crystal & space group & functional & volume per atom [A^3/atom] \\
\hline
GeMnPt & Pnma, #62 & r²SCAN & 16.2 \\